AlGa3P4 in P-43m, Cr substitutional on Ga (Cr(Ga)), ordered alloy; DD-RSH-CAM; dNN(Cr–P) at q = +1 2.36 Å; displacement of Cr from the lattice site in charge state +1 0.02 Å; dNN(Cr–P) at q = 0 2.38 Å; displacement of Cr from the lattice site in charge state 0 0.14 Å; dNN(Cr–P) at q = -1 2.43 Å; displacement of Cr from the lattice site in charge state -1 0.01 Å
CZr in Fm-3m, Ir diffusion by exchange with a vacancy, on the C sublattice, in a pair with one C vacancy; r²SCAN; q_Bader(Ir) at the transition state -1.33 e; Ir magnetic moment at the saddle point 0 μB; saddle-point relaxation volume 23.2 Å3; minimum Ir-C distance at the transition state 2.04 Å; minimum Ir-Zr distance at the transition state 2.50 Å
NTi2 in P42/mnm, interstitial Br (Br(i)) diffusion, fastest diffusion direction [001], 1 bar Br2, dilute limit assumed, compound formation neglected; RPBE + harmonic transition-state theory on rescaled r2SCAN geometries and vibrations (remark: not checked against measurements; the small cell strains the saddle, raising its energy; one saddle of the network is mostly a move of host atoms, with an assumed prefactor; rough, as the barrier is comparable to kT); base-10 logarithm of the permeability in atoms per meter per second at 100 °C -42.7; base-10 logarithm of the permeability in atoms per meter per second at 400 °C -16.2; base-10 logarithm of the permeability in atoms per meter per second at 800 °C -3.9
adsorbate-free 4H-SiC(11-20) surface, C atom (bonded to 2 H, C and S) of intact adsorbed EtSH, coverage = 0.93/nm2; r2SCAN ΔSCF on r2SCAN+rVV10 geometries (remark: its lab check passed, but had no case like this; at best metastable, as a reacted form is lower; less sure, as electrons probably drifted into a level that the hole pulls down); C 1s core ionization energy (relative to the vacuum level of the surface with no adsorbate, calibrated using one experimental peak) 291.21 eV; C 1s core-level shift with respect to the substrate line 3.41 eV; C 1s core-level shift from the substrate line (final-state part only) 1.13 eV
wurtzite CdS in P63mc, interstitial Au; r2SCAN+rVV10; Bader charge on Au for defect charge state q = +1 0.05 e
N2H4 adsorbed on Ru(0001) precovered with 9.8 CO per nm², 1.02 nm² cell; rev-vdW-DF2 (remark: this method missed its lab check on clean surfaces); adsorption energy E_ads (negative = bound) -2.27 eV; ΔΔE_ads vs. clean surface (positive = weaker binding) -0.53 eV
TiO2-terminated tetragonal SrTiO3(001), initially bare, with 5.0 O per nm² each replaced by 2 Cl, removal of one surface atom as SrCl2(g), cell area 1.21 nm²; r2SCAN+rVV10 (remark: not checked against measurements; a rebuilt layer, which a real surface needn't reach; an upper bound); E_removal (easiest site found, any ligands from the surface) 5.42 eV
amorphous In-Ga-Zn oxide (In:Ga:Zn = 10:1:1), O atom (bonded to 2 In and 1 Ga; 2.69 Å from the defect) at an O vacancy holding two H (charge 0; as two H on metals; the missing O was bonded to 3 In and 1 Ga; nearest metals Ga at 1.8 Å, In at 2.3 Å, In at 2.4 Å, In at 2.5 Å and In at 3.6 Å); r²SCAN (remark: not checked against measurements; a learned potential made the glass; includes a lasting rearrangement of the glass; with the core hole its sign may differ); initial-state oxygen 1s core-electron binding energy minus its mean value in the film without defects 0.07 eV; initial-state O 1s core-level shift (CLS) from the same atom's binding energy in the pristine structure -0.08 eV
amorphous phase of In-Ga-Zn-O with 4:1:1 cation stoichiometry, O atom (bonded to 2 In and 2 Zn; 2.85 Å from the defect) at an O vacancy with one H 2.6 Å away (charge -1; as H on metal; the missing O was bonded to 3 In and 1 Zn; the metals nearest to the vacant site are Ga at 1.7 Å, In at 1.7 Å, In at 2.5 Å, In at 2.9 Å and Zn at 3.2 Å); r²SCAN (remark: not checked against measurements; a learned potential made the glass; metals trap two of the electrons, and in HSE06 such forms are almost never as stable as charge +1; without the cell's charged background, about 0.2 eV higher per unit of positive charge; with the core hole its sign may differ); initial-state oxygen 1s core-electron binding energy minus its mean value in the film without defects -0.24 eV; initial-state O 1s core-level shift (CLS) from the same atom's binding energy in the pristine structure -0.07 eV
an O vacancy with added S near the interface of amorphous HfO2 on amorphous InGaZnO4, 0.0 Å into the amorphous HfO2 from interface 1; TASK (remark: one site in one model; includes a wider rearrangement of the stack; the same calculation in HSE06 missed its lab check); Fermi level above the amorphous InGaZnO4 VBM at which charge states +4 and +2 have equal formation energy 1.31 eV
wurtzite AlN in P63mc, Zn substitutional on Al next to a Zr substitutional on Al (Zn(Al)–Zr(Al)), charge -1, spin 1/2, about Cs symmetry, nucleus: Zr with 5 N at 1.99 to 2.70 Å, part of the defect and with the most spin; PBEsol on HSE06 geometries (remark: hardly checked against measurements for such a metal; the orbital term is left out, and may be large; the isotropic part lacks core polarization); anisotropic component (A∥ − A_iso)/2 of the ⁹¹Zr hyperfine tensor 18.1 MHz
Al2AsSb in P-4m2, K substitutional on Al (K(Al)), ordered alloy; r2SCAN+rVV10 with HSE06 band edges; 0–0 transition energy for hole capture starting from charge state -1 0.70 eV
reaction Sc(Me-amd)Cp2(g) + 27/5 Al(CH3CH(CH2)CH3)3(g) → Al3Sc(s) + 12/5 AlCp(g) + 81/5 CH3C(CH2)CH3(g) + 2 HCN(g) + 53/5 H2(g), Me-amd: N,N'-dimethylacetamidinate; optB88-vdW//rev-vdW-DF2 (remark: this method missed its lab check, putting depositions too far uphill); reaction energy (electronic) 19.93 eV; Gibbs reaction energy at 200 °C, all gases at 1 bar each -0.35 eV; Gibbs reaction energy at 300 °C, all gases at 1 bar each -3.92 eV; Gibbs reaction energy at 400 °C, all gases at 1 bar each -7.50 eV
single Zn adatom on clean Ge(100)-p(2×2) with buckled dimers, before reaction with the surface; r2SCAN+rVV10 (remark: this method missed its lab check); binding energy relative to the free atom (positive = bound) 1.25 eV
zinc-blende InP, antisite P on the In sublattice next to antisite P on the In sublattice (P(In)–P(In)), q = -2; r²SCAN; Bader partial charge q on one phosphorus atom lying 5.3 Å from the defect center -0.68 e; mean Bader charge on 2 In atoms at 6.4 Å from the defect centre 0.79 e; Bader partial charge q on one indium atom lying 6.5 Å from the defect center 0.79 e
CoCl2(10-14) with an extra CoCl2 formula unit, reaction CoH* + Cl* → CoHCl(g) at the added Co atom (originally bonded to 4 Cl), cell area 1.49 nm²; RPBE//r2SCAN+rVV10 (remark: not checked against measurements; a structure isn't fully relaxed; its electronic state is in doubt); energy to desorb the etch product 1.08 eV